thallium copper selenide (TlCuSe) [No. 62]
functional: r²SCAN+rVV10
atomic volume: 22.9 A^3/atom

calcium aluminum selenide (CaAl2Se4) [No. 166]
functional: HSE06+D3
atomic volume: 24.6 A^3/atom

lutetium hafnium copper silicide (Lu7HfCu8Si8) [No. 164]
functional: r2SCAN
atomic volume: 17.1 A^3/atom

rubidium protactinium oxide (RbPaO3) [No. 221]
functional: r2SCAN
atomic volume: 16.8 A^3/atom

CeThN2Te [No. 65]
functional: r2SCAN
atomic volume: 21.4 A^3/atom

Sr2Pb2Al2O7 [P-3m1]
functional: HSE06
atomic volume: 15.8 A^3/atom

ScMgZr2 intermetallic [No. 99]
functional: r2SCAN
atomic volume: 23.3 A^3/atom

CsSb(CO3)F2 [No. 4]
functional: r2SCAN
atomic volume: 18.9 A^3/atom